r2SCAN on r2SCAN+rVV10 geometries run on bare NiAl (110) substrate, surface Ni atom (bonded to 6 Al and 4 Ni, and to P of the adsorbate; 0.1 Å above the adsorbate-free surface's top heavy atom) beside intact adsorbed PCl3, coverage 1.08 per nm² (remark: at best metastable, as a reacted form is lower) finished: initial-state Bader charge of Ni (no core hole) = -1.38 e, Bader atomic charge q(Ni) in the core-hole final state, hole charge counted = -0.66 e
r2SCAN on r2SCAN+rVV10 geometries run on clean (010) face of orthorhombic NiSi (Pnma, shortest axis b), surface Ni atom (bonded to 4 Si, and to S of the adsorbate; 0.1 Å above the adsorbate-free surface's top heavy atom) beside reacted SOCl2 (split into OS (on Ni and Si) and 2 × Cl (on Si)), coverage 0.89 per nm² (remark: the thin slab distorts; the surface is metastable, as it has a lower form; other products may be lower) finished: initial-state Bader charge of Ni (no core hole) = -0.31 e, Bader atomic charge q(Ni) in the core-hole final state, hole charge counted = 0.03 e